HSE06 on r²SCAN geometries gives an O atom (bonded to 1 In, 1 Ga and 2 Zn at 1.88 to 2.41 Å) in amorphous oxide with a metal composition of In:Ga:Zn = 2:1:3 (sample 6, generated by quenching, no defect introduced) (remark: such values missed their lab check; a learned potential made the glass) a ¹⁷O quadrupole coupling constant (C_Q) of -2.73 MHz.

r²SCAN predicts that polar orthorhombic (Pca21) Hf0.5Zr0.5O2 with Zn on 6.25% of the cation sites and W on 6.25% of the cation sites (stress-free, one quasi-random Hf14Zr14Zn2W2O64 cell, single domain, axis 1 the long one and 3 along the polarization as counted from fluorite) (remark: not checked against measurements) has a d33 of -1.8 pm/V, a d31 of -7.9 pm/V, a d32 of -1.9 pm/V, a d15 of -5.6 pm/V, a d24 of 8.1 pm/V and a piezoelectric strain coefficient d33,f of a laterally clamped film, along c of -4.22 pm/V.

HISS predicts that N on O's site near the interface of amorphous HfO2 on amorphous InGa3Zn2O8 (0.6 Å into the amorphous InGa3Zn2O8 from interface 1, at a site bonded to 1 Ga + 1 Hf + 1 Zn) (remark: one site in one model; a metastable level in HSE06; includes a wider rearrangement of the stack; not converged with the cell's size; the same calculation in HSE06 missed its lab check) has an E(+4/+3) − EV, with EV of amorphous InGa3Zn2O8 of 2.59 eV.

DD-RSH-CAM gives a Sc-for-Zr substitution in t-zirconia (remark: less sure for a partly filled d or f shell; this method missed its lab check) a (1+/1−) level relative to the valence band maximum of 2.14 eV.